{"formula": "clean α-Al2O3(0001) surface", "case": "reaction H2 → H* + H* (dissociative adsorption), 1.37 nm² cell", "xc": "RPBE//r2SCAN+rVV10", "remark": "r2SCAN+rVV10 missed its lab check on barriers", "surface reaction barrier from the adsorbed reactant, E_act [eV]": 0.76, "ETS − E(separated reactants) [eV]": 0.72, "reverse barrier [eV]": 1.04}
{"formula": "SH⁻ formation from HSCH2CH2SH by gas-phase DEA with loss of neutral CH2CH2SH", "case": "parent molecule: 1,2-ethanedithiol", "xc": "r2SCAN-D4//ωB97X-D3(BJ)", "remark": "not checked against measurements", "0 K thermochemical threshold energy [eV]": 0.67}
{"formula": "reduced-density amorphous InGaZnO4 (ρ = 4.75 g cm⁻³)", "case": "O atom (bonded to 2 Ga and 2 Zn at 1.88 to 2.35 Å), defect-free, quenched sample 8", "xc": "HSE06 on r2SCAN geometries", "remark": "such values missed their lab check; a learned potential made the glass; the sign means little, as η is near 1", "nuclear quadrupole coupling constant C_Q of ¹⁷O [MHz]": 3.61}
{"formula": "an isolated pair of neutral Ni and Zn atoms", "case": "lowest electronic state found, relative to the separate atoms", "xc": "scalar-relativistic Hartree-Fock", "remark": "not checked against measurements", "interaction energy at a separation of 2 Å [eV]": 2.785, "interaction energy at a separation of 2.2 Å [eV]": 1.623}
{"formula": "a-Si3N4 surface bearing 4.3 NH2 groups and 4.3 NH groups per nm²", "case": "reaction [C6H5S]* + Mo(CO)6 → [C6H5S]Mo(CO)5* + CO at a full inhibitor layer of benzenethiol (bound by PhSH + NH2* → C6H5S* + NH3; 3.4 per nm²), less one molecule per cell,, 1.16 nm² cell", "xc": "optB88-vdW//r2SCAN+rVV10", "remark": "not checked against measurements; its edge-sharing tetrahedra may be unusually reactive; one patch of a glass that a learned potential made; the slab has a lower form", "reaction energy to the adsorbed products, relative to the separated reactants [eV]": 1.21, "reaction energy including product desorption, relative to the separated reactants [eV]": 1.21}
{"formula": "Au", "sg": "Fm-3m, No. 225", "case": "Au-site Bi at the (111) ISF, relative to its site in the bulk", "xc": "r2SCAN (VASP)", "remark": "not checked against measurements", "relative energy of the site with local hexagonal stacking at a distance of 1.2 Å from the middle of the fault [eV]": -0.123, "segregation energy in a cubic-stacked layer 3.6 Å from the fault centre [eV]": -0.053, "segregation energy in a cubic-stacked layer 6.0 Å from the fault centre [eV]": -0.012, "segregation energy in a cubic-stacked layer 10.7 Å from the fault centre [eV]": 0.000}
{"formula": "gaseous Ge(CH2tBu)Cl3⁺", "case": "doublet, cation of: trichloro(neopentyl)germane", "xc": "ωB97X-D3(BJ)", "remark": "the ion is at best metastable", "zero-point vibrational energy [eV]": 4.175}
{"formula": "amorphous In-Ga oxide (In:Ga = 3:1)", "case": "O atom (bonded to 3 In and 1 Ga; 3.52 Å from the defect) at interstitial H (charge -1; as a hydroxyl; nearest metals In at 2.4 Å, In at 2.5 Å, In at 2.6 Å, Ga at 2.9 Å and In at 2.9 Å)", "xc": "r2SCAN", "remark": "not checked against measurements; a learned potential made the glass; it may ionize in a larger cell; metals trap two of the electrons, and in HSE06 such forms are almost never as stable as charge +1; without the cell's charged background, about 0.2 eV higher per unit of positive charge; with the core hole its sign may differ", "initial-state contribution to the O 1s binding energy shift from the average over O atoms in the defect-free film [eV]": 0.24, "initial-state chemical shift of the O 1s XPS binding energy from the same atom's defect-free value [eV]": 0.12}
{"formula": "a-Ga-Zn-O (cation ratio Ga:Zn = 1:1)", "case": "Ga atom (neighbours O at 1.82, 1.84, 1.85 and 1.89 Å; nearest metal Ga at 3.10 Å; 4.08 Å from the defect) at interstitial H (charge 0; as H on metal; nearest metals Zn at 1.7 Å, Zn at 1.9 Å, Ga at 3.1 Å, Zn at 3.4 Å and Ga at 3.6 Å)", "xc": "HSE06 on r2SCAN geometries", "remark": "a learned potential made the glass; the structure isn't a minimum in HSE06; this form is never the stable one in HSE06", "s-orbital spin population in the atom's PAW sphere [electrons]": -0.001, "p contribution to the atom's net spin in its projector augmented-wave (PAW) sphere [electrons]": 0.000, "d spin density integrated over the atom's PAW sphere [electrons]": 0.001}
{"formula": "tantalum silicide (TaSi2)", "sg": "P6_222, No. 180", "case": "F_i center", "xc": "r2SCAN", "remark": "not checked against measurements", "formation energy relative to the most stable F site in the extreme Ta-rich limit, where a native defect has zero formation energy [eV]": 1.89, "formation energy relative to the most stable F site in the extreme Si-rich limit, where a native defect has zero formation energy [eV]": 2.36, "formation energy relative to the most stable F site, at the midpoint of the chemical potential range [eV]": 0.85}
{"formula": "amorphous indium gallium zinc oxide with an atomic ratio of In:Ga:Zn = 2:1:3", "case": "O atom (bonded to 1 In and 3 Zn at 1.97 to 2.18 Å), defect-free, quenched sample 1", "xc": "LAK on r2SCAN geometries", "remark": "such values missed their lab check; a learned potential made the glass", "nuclear quadrupole coupling constant C_Q of ¹⁷O [MHz]": -2.13}
{"formula": "bare Ru(0001)", "case": "reaction Hf(OiPr)4 → C12H27HfO4* + H* (by C-H scission; Hf(OiPr)4 = tetraisopropoxohafnium), 1.57 nm² cell", "xc": "optB88-vdW//r2SCAN+rVV10", "remark": "not checked against measurements", "reaction energy to the adsorbed products, relative to the separated reactants [eV]": -2.91}